Formula  Space group  Functional  Energy relative to the P-4m2 structure [meV/atom]
NbScO₄  I4₁/a, tetragonal  RPA@r²SCAN  -113.9